Simulation summary

r²SCAN molecular dynamics run on amorphous SiO2 with 1.4 free OH per nm², one impact of a neutral 25 eV Ar atom, incident along the normal, aimed at a point 0.1 Å from the highest Si atom, on a line that passes 1.28 Å from O at the top and 1.96 Å from H 0.1 Å above the top, slab at 0 K (remark: one trajectory, not a mean; a learned potential made the glass) finished: d_max(Ar) below the top atom of the target (negative above it) = -0.35 angstrom, nearest approach of the impinging particle to any hydrogen atom = 2.28 angstrom, nearest approach of the impinging particle to any oxygen atom = 1.86 angstrom, nearest approach of the impinging particle to any silicon atom = 1.59 angstrom, max. recoil energy (target O atoms) = 5.43 eV, max. recoil energy (target Si atoms) = 3.86 eV
HSE06 (relaxed in HSE06) run on interstitial O in amorphous InGaZnO4, at a site where it rests at charge 0 as a peroxide ion, with O bonded to Ga at 1.94 Å, Ga at 2.32 Å, and O bonded to Ga at 1.89 Å, Zn at 2.27 Å, Zn at 2.36 Å (remark: a learned potential made the glass; not checked against measurements, and a related check on crystals missed; one site in one model) finished: effective correlation energy U_eff = -1.09 eV
HSE06-D3(BJ)//r²SCAN+rVV10 run on amorphous HfO2 with 6.7 OH per nm², reaction OH* + tBuCOOH → O2CtBu* + H2O (tBuCOOH = pivalic acid), 1.19 nm² cell (remark: not checked against measurements; one patch of a glass that a learned potential made; other bonds change too) finished: reaction energy to the adsorbed products, relative to the separated reactants = -1.72 eV, reaction energy between isolated reactants and isolated products = -0.53 eV, energy required to desorb the gaseous product = 1.18 eV
r²SCAN on r²SCAN+rVV10 geometries run on Mo(110), with half a layer of O in threefold hollows (2×1), O atom (bonded to C, and to 2 Mo of the surface) of intact adsorbed acetylacetone (enol), coverage 0.89 per nm² (remark: at best metastable, as a reacted form is lower) finished: net Bader charge of the oxygen atom in the ground state = -1.23 e, Bader charge of O with the core hole (hole charge included) = -0.78 e, adsorbate Bader electron gain in the core-hole state (overstates charge transfer) = 0.71